Calculated properties

HISS gives Fe on Ga's site next to In on Ga's site in wurtzite GaN (P63mc) (net spin 4 μB at charge +1 and 5 μB at charge 0) a generalized coordinate change ΔQ, charge states +1/0 of 1.09 amu^½ Å and a max. atomic displacement, +1/0 of 0.07 Å. r2SCAN on HSE06 geometries gives the Li(Al)-Sc(Al) complex in AlN (charge -1, spin 1/2, about Cs symmetry, nucleus: Al with 4 N at 1.85 to 1.91 Å, 1.85 Å from the atom with the most spin, mean of 2 alike) a quadrupole coupling constant CQ(²⁷Al) of 5.11 MHz and an integrated spin magnetization in the atom's Voronoi volume of -0.003 electrons. LAK with a full core hole on r2SCAN geometries predicts that an O atom (neighbours Ga at 1.89 Å (which has 4 O), Ga at 1.97 Å (4 O), In at 2.16 Å (4 O); 2.27 Å from the defect) at an O vacancy (charge +2; the missing O was bonded to 2 In and 1 Ga; nearest metals Ga at 2.1 Å, In at 2.4 Å, In at 2.8 Å, Ga at 3.5 Å and In at 3.8 Å) in InGaZnO4 (amorphous, quench rate = 270 K/ps) (broadening = 1 eV, energy calibrated to expt. ZnO peak) (remark: such values missed their lab check; a learned potential made the glass; includes a lasting rearrangement of the glass) has a photon energy at which the O K-edge absorption cross section first reaches 0.25 Mb of 531.83 eV, a center of mass of the O K-edge XAS spectrum between 528 and 548 eV of 538.60 eV, a photon energy of the 1st of 3 absorption maxima at the oxygen K edge of 534.4 eV, an energy of the 2nd of 3 maxima in the oxygen K-edge X-ray absorption spectrum of 540.6 eV and an O K-edge XANES peak position (peak 3 of 3) of 544.0 eV. DD-PBE0 on HSE06 geometries gives Al on Zr's site next to N on O's site in monoclinic ZrO2 (P21/c) (charge +3, spin 1/2, on the O site with 3 Zr at a mean 2.09 Å, about C1 symmetry, nucleus: Zr with 7 O at 2.03 to 2.40 Å, 3.38 Å from the atom with the most spin) a ⁹¹Zr quadrupole coupling constant CQ of -40.7 MHz and an integrated spin magnetization in the atom's Voronoi volume of 0.005 electrons. DFT-r2SCAN gives interstitial N at the coincidence interface of Si-terminated CoSi2(111) with N-terminated wurtzite AlN(000-1) (lowest-energy site, one solute atom per 1.10 nm², 9:13 surface unit cell match, twist angle 13.9°, AlN strain 0.7% and 0.7%) (remark: an idealized interface, with no sites tried inside the AlN) a Bader charge of solute N of -2.29 e. PBEsol on HSE06 geometries predicts that the Si(Hf)-Y(Hf) complex in baddeleyite-type HfO2 (charge 0, spin 1/2, about C1 symmetry, nucleus: Hf with 7 O at 2.01 to 2.27 Å, 2.12 Å from the atom with the most spin) (remark: a lower, rearranged state exists; the isotropic part lacks core polarization) has a ¹⁷⁷Hf isotropic hyperfine parameter a_iso of -15.0 MHz and a dipolar ¹⁷⁷Hf hyperfine coupling constant T (A∥ = a_iso + 2T) of 0.65 MHz. rev-vdW-DF2 predicts that the transition state for diffusion of O into the Ni/Si-terminated NiSi(010) surface (axes b < a < c, the most weakly bound atom of an adsorbed layer of 5.2 O atoms/nm² (3 per cell), with the others left on the surface, between its most stable site on the surface and that up to 2.15 Å deep) has a signed vertical distance of O above the clean slab's top atoms of -0.49 Å, a r(O–nearest Si) of 1.71 Å, a r(O–nearest Ni) of 2.10 Å, a minimum separation between this O and the remaining O adatoms of 2.62 Å and a Bader net atomic charge Q(O) of -1.32 e. rev-vdW-DF2 gives CH2NC adsorbed on Al/Cu-terminated η2-CuAl(001) (axes b < c < a) a nearest-neighbour C_ads–Cu_surf distance of 1.93 Å, a nearest-neighbour C_ads–Al_surf distance of 1.98 Å, a nearest-neighbour N_ads–Al_surf distance of 1.96 Å, a d_max(C-N) within the adsorbate of 1.44 Å and a C-H bond length of the adsorbed species of 1.10 Å. ωB97M-V//ωB97X-D3(BJ) predicts that the product complex of the gas-phase abstraction Ru(Me-amd)2(CO)2 + OH → Ru(CH3NC(CH3)NCH2)(Me-amd)(CO)2 + H2O (doublet; Me-amd: N,N'-dimethylacetamidinate) (remark: not checked against measurements) has an enthalpy change from the free reactants at 298 K of -156.7 kJ/mol. LAK on r2SCAN geometries gives an O atom (bonded to 3 Ga; 3.60 Å from the defect) at interstitial H (charge -1; as a hydroxyl; nearest metals Ga at 2.4 Å, Ga at 2.6 Å, Ga at 3.0 Å, Ga at 3.4 Å and Ga at 3.4 Å) in Ga2O3 in the amorphous state (remark: such values missed their lab check; a learned potential made the glass; metals trap two of the electrons; includes a lasting rearrangement of the glass) a C_Q (e²qQ/h) of ¹⁷O of 5.99 MHz. DFT-HSE06 gives the N(O)-V(O) complex in MgO (charge +2, spin 1/2, about C2 symmetry, nucleus: O with 6 Mg at 2.07 to 2.17 Å, 2.9 Å from the atom with the most spin, mean of 2 alike) a ¹⁷O A-tensor eigenvalue of smallest magnitude of 0.01 MHz, a ¹⁷O A-tensor eigenvalue of intermediate magnitude of -0.13 MHz, an oxygen-17 hyperfine interaction tensor eigenvalue farthest from zero of -11.1 MHz and a core-polarization contribution to the ¹⁷O isotropic hyperfine coupling constant of 2.76 MHz. r2SCAN on HSE06 geometries gives Y on Al's site next to Zr on Al's site in alpha-Al2O3 (R-3c) (charge 0, spin 1/2, about C3 symmetry, nucleus: O with 3 Al at 1.81 to 1.96 Å and 1 Y at 2.08 Å, 4.07 Å from the atom with the most spin, mean of 3 alike) (remark: in a test radical the isotropic part was over 25% off the all-electron value) an isotropic ¹⁷O hyperfine constant A_iso of -1.83 MHz and an A_dip(¹⁷O) (A∥ = A_iso + 2A_dip) of -0.70 MHz. RPBE//r2SCAN+rVV10 predicts that the etch step *Ni + *Br → NiBr(g) (the Ni is an adatom, and takes Br from the terrace) on NiAl(110) surface carrying 1.1 Br atoms per nm² on its terrace (0.92 nm² surface cell) (remark: not checked against measurements; another form of the site takes a further ligand with no barrier; the open-shell product is less sure) has an Ea,overall (largest rise from any state to a later one, incl. desorption) of 2.72 eV. HSE06 on r2SCAN+rVV10 geometries gives layered hexagonal (held flat) AlN with Zn on 8.33% of the cation sites and Zr on 8.33% of the cation sites (clamped to the wurtzite phase's (0001) plane at -2% biaxial strain, one quasi-random Al40Zn4Zr4N48 cell) (remark: not checked against measurements) a ΔEv (Ev minus that of the wurtzite film, anion-referenced) of 1.09 eV and a conduction band minimum relative to that of the wurtzite film, aligned at the anions of 0.51 eV. r2SCAN with half a core hole gives the O atom (of those within 4 Å) whose 1s level changes most at an O vacancy (charge +2) in amorphous oxide with a metal composition of In:Ga:Zn = 1:4:1 (remark: such values missed their lab check; a learned potential made the glass; most sites include a lasting rearrangement of the glass) an O K-edge onset shift relative to the same atom without the defect, averaged over the 4 sites bonded to 2 Ga and 1 Zn of -0.42 eV, a mean change in the O K-edge absorption threshold of each atom on introducing the defect, over the 11 O atoms bonded to 3 Ga of 0.00 eV, an O K-edge onset shift relative to the same atom without the defect, averaged over the 3 sites bonded to 1 Ga and 2 Zn of -0.18 eV, an O K-edge onset shift relative to the same atom without the defect, averaged over the 3 sites bonded to 2 In and 2 Ga of -0.52 eV, an O K-edge onset shift relative to the same atom without the defect, averaged over the 5 sites bonded to 1 In and 2 Ga of -0.29 eV and a per-atom defect-induced shift of the O K-edge onset, averaged over the 3 O sites coordinated by 1 In, 1 Ga and 1 Zn of -0.20 eV. r2SCAN+rVV10 predicts that the band of the O-H stretch of OH bonded to Si (one mode per cell) at the reacting site before the step O-SiMe3* + ZrCl4 → O-ZrCl3* + SiMe3Cl (earlier: SiMe3(NMe2) binds at O-H and loses NMe2 as HNMe2) on OH-terminated α-cristobalite SiO2(101) with 4.9 single Si-OH groups per nm² (cell area 1.6 nm²) (remark: such values missed their lab check in r2SCAN+rVV10) has a vibrational frequency in the harmonic approximation of 3783 cm^-1, a fundamental frequency in the Morse oscillator model of 3594 cm^-1 and a harmonic wavenumber after deuteration (H → D) of 2755 cm^-1. ωB97X-D3(BJ) gives the gas-phase oxidative addition Ru(cod)(CO)2 + HCl → RuH(cod)Cl(CO)2 (cod: 1,5-cyclooctadiene) a Cl···H separation in the product after cleavage of this bond of 4.04 Å, a Mayer's bond order for the ruptured chlorine-hydrogen bond in the reaction product of 0.03, a r_Ru–Cl (new bond, product geometry) of 2.48 Å, a Mayer bond order of the product's new ruthenium–chlorine bond of 0.83, a r_Ru–H (new bond, product geometry) of 1.59 Å and a Mayer bond order of the product's new ruthenium–hydrogen bond of 0.82. r2SCAN+rVV10 predicts that a single Nb adatom on bare GaAs(110) (unreacted with the surface) (remark: this method missed its lab check) has an adatom binding energy Eb, free-atom reference (positive = bound) of 4.27 eV. BEEF-vdW on rescaled rev-vdW-DF2 geometries gives a single iridium solute atom on a substitutional site 2.3 Å below the (111) surface of platinum (remark: the same calculation in rev-vdW-DF2 missed its lab check on pure metals) an Ir-for-Pt substitution energy vs. solid iridium and platinum of 0.28 eV and a segregation energy E_seg with respect to the same type of site at a depth of 4.6 Å (negative if this site is favoured) of 0.04 eV. rev-vdW-DF2 gives the reaction 5 Ti(CH3CH(CH3)O)4(g) + 3 SiH3CH3(g) → Ti5Si3(s) + 20 CH3C(CH3)O(g) + 3/2 C2H4(g) + 16 H2(g) (remark: this method missed its lab check, putting depositions too far uphill) a ΔE_rxn (electronic) of 32.12 eV, a ΔG_rxn (200 °C, each gas at 1 bar) of 7.15 eV, a ΔG_rxn (300 °C, each gas at 1 bar) of 2.78 eV and a ΔG_rxn (400 °C, each gas at 1 bar) of -1.61 eV. DFT-HSE06 gives a substitutional fluorine impurity (F_O) in an amorphous oxide of In and Ga in the atomic ratio 1:1 (mean across 7 sites, defect anion's nearest neighbours 1 In and 1 Ga, Fermi level at Ec, referred to ½F2 and ½O2) (remark: a learned potential made the glass; not checked against measurements; some sites trap no further electrons) a formation energy in charge state +1 of -0.84 eV. RPBE//rev-vdW-DF2 gives SiFI3* dissociation to SiI3* and F* on C54-phase TiSi2(131) with mixed Si/Ti termination (indexed with a < b < c) (remark: not checked against measurements; an adsorbate has partly split; close to its periodic image, so may depend on the cell's size) a reaction energy with each species adsorbed separately of -1.16 eV. HSE06 on r2SCAN geometries predicts that an O atom (bonded to 2 In and 1 Ga; 2.57 Å from the defect) at interstitial H (charge -1; as H on metal; nearest metals In at 1.9 Å, In at 1.9 Å, Ga at 2.6 Å, In at 3.2 Å and Ga at 3.3 Å) in indium gallium oxide (amorphous, 2 In per 1 Ga) (remark: such values missed their lab check; a learned potential made the glass; usually not the lowest form at this charge; includes a lasting rearrangement of the glass) has a C_Q (e²qQ/h) of ¹⁷O of 5.45 MHz. PBEsol on r2SCAN+rVV10 geometries gives rutile TiO2–SnO2 with (101) superlattice ordering (unstressed stack of alternating 1- and 3-cation-plane slabs, Pc space group, ideal rutile coordinate system) (remark: this method missed its lab check) an electronic dielectric constant along a of 4.90, an optical dielectric constant along the b axis of 4.98 and an optical-frequency dielectric constant for E ∥ c of 5.44. HSE06 on r2SCAN geometries gives an O atom (neighbours Zn at 1.81 Å (which has 3 O), Zn at 1.91 Å (4 O), Zn at 1.95 Å (4 O); 3.3 Å from the defect) at an O vacancy with one H 2.0 Å away (charge 0; as H on metal; the missing O was bonded to 4 Zn; the metals nearest to the vacant site are Zn at 1.9 Å, Zn at 1.9 Å, Zn at 2.3 Å, Zn at 2.4 Å and Zn at 3.4 Å) in indium zinc oxide (amorphous, 1 In per 5 Zn) (remark: a learned potential made the glass; it may ionize in a larger cell; this form is never the stable one in HSE06) a l = 0 component of the spin population in the atom's PAW augmentation sphere of 0.003 electrons and a np↑ − np↓ within the atomic PAW sphere of 0.023 electrons. B3LYP-D4/C-PCM gives the fifth transition state in the aqueous cleavage of the Si-N bond of SiF2-NH in the ring SiF2NH(SiH2NH) (a cluster model of silicon nitride) by water (helped by H3PO4) (3 further explicit waters, etchant at 1 mol/L, associative path; at this point: Si-O breaks) a Si–N distance to the leaving group of 1.975 Å and an absolute value of the imaginary frequency of 75 cm^-1. HISS gives O vacancy with added N near the amorphous Al2O3/amorphous InGaZn4O7 interface (0.2 Å from interface 1 on the amorphous Al2O3 side) (remark: one site in one model; a nearby site is lower; a lower state of another sort isn't counted; a lower structure may be missing; the passivant doesn't stay bonded at the defect; includes a wider rearrangement of the stack; an unsure charge correction; not checked against measurements) an Eb(N) at EF = EV of a-InGaZn4O7 (vs. free N atom, Eb > 0 means bound) of 6.48 eV. DFT-PBEsol gives the band of the umbrella of CH3 bonded to Si (one mode per cell) at the reacting site after the step SiMe3(NMe2) → SiMe3* + NMe2* on pristine Mo(110) (cell area 1.1 nm²) (remark: such values missed their lab check in r2SCAN+rVV10; the product may have lower forms) a vibrational frequency in the harmonic approximation of 1171 cm^-1. HISS predicts that Fe on Si's site near the interface of pseudomorphic Si0.75Ge0.25 on Si(001) (2.1-Å depth into Si0.75Ge0.25 relative to interface 1, bonded to 4 Si atoms) (remark: one site in one model) has an effective correlation energy U_eff at charge state 0 of 0.33 eV and an effective correlation energy U_eff at charge state -1 of 0.67 eV. RPBE//rev-vdW-DF2 predicts that Al(C2H5)3* → Al(C2H5)2* + C2H5* on Al3Ti(110) with Al termination and a N(CH3)2 precoverage of 2.9 per nm² (surface cell area 1.4 nm²) (remark: it may split as it lands; the reactant is unbound in this method, so this means little) has an Ea from the adsorbed reactant of 0.73 eV. HSE06 on r2SCAN geometries gives an O atom (bonded to 2 In and 1 Zn; 3.86 Å from the defect) at two interstitial H from a split H2 (charge 0; as one H on metal and a hydroxyl; the metals nearest to either H are In at 1.8 Å, Zn at 2.3 Å, Zn at 2.4 Å, In at 2.8 Å and In at 2.8 Å) in indium zinc oxide (amorphous, 5 In per 1 Zn) (remark: such values missed their lab check; a learned potential made the glass) a C_Q (e²qQ/h) of ¹⁷O of 4.95 MHz. DD-PBE0 on HSE06 geometries predicts that the Ge(In)-Mg(In) complex in bixbyite In2O3 (charge +1, spin 1/2, on the In site with 6 O at a mean 2.18 Å and the In site with 6 O at a mean 2.19 Å, about C1 symmetry, nucleus: In with 6 O at 2.16 to 2.32 Å, 2.32 Å from the atom with the most spin) (remark: a lower, rearranged state exists; the isotropic part lacks core polarization) has a Fermi contact hyperfine parameter a of ¹¹⁵In of -54.5 MHz and a ¹¹⁵In dipolar hyperfine coupling T (A∥ = A_iso + 2T) of -2.05 MHz.